First-principles data

1. rhombohedral Zr₂ZnAl₃ (space group No. 166): RPBE (remark: −2.39 eV on another face) O adsorption energy (RPBE) -2.08 eV